Computed values

* InCuGa2O4 in P-6m2: GGA-PBEsol K0 154 GPa